Computed values

Task: estimate the SevenNet-0 (machine-learned potential) result for BaCaAsBr (R-3m).
Answer: bulk modulus B$_0$ 27 GPa

Q: What does DFT (r2SCAN) give for Hf2Zr2S7Se (P3m1) (-1% uniaxial strain along [0001])?
A: The hole effective mass (harmonic mean over directions) is 0.331 m₀.

Task: estimate the DFT (r2SCAN) result for CuFe$_2$Si (Fm-3m) (remark: doubtful).
Answer: lowest ω$_{opt}$(Γ) (< 0 if imaginary) 207.2 cm^-1

Task: estimate the DFT (PBEsol) result for Au$_2$Pb$_3$ (P6$_3$/mmc).
Answer: density 12.81 g/cc, nearest-neighbor distance averaged over all atoms 2.900 Å, length of lattice vector a 4.733 Å, c 13.57 Å and Pb-site bond distance averaged over the first neighbor shell 2.989 Å

Q: What does DFT (r2SCAN) give for Ti$_6$AlGa$_2$N$_3$ (C2/m) (ordering with C2/m symmetry, 67% of pairs unlike)?
A: The calculated band gap is 0.0 eV.

Task: estimate the PBEsol+DMFT result for CuZnS2O8 (C2/m) (+1.5% biaxial strain in the (001) plane).
Answer: maximum long-time d-shell magnetic moment in the paramagnetic phase 0.964 μ_B and largest instantaneous d-shell moment m$_{inst}$ 0.987 μ_B

Q: What does EV93 give for Co$_2$IrPd (P2$_1$/m)?
A: The net magnetization is 1.1 μ_B/atom.

Task: estimate the DFT (PBEsol) result for ZrCuGe$_2$ (P4/nmm).
Answer: E$_f$ -0.6 eV/atom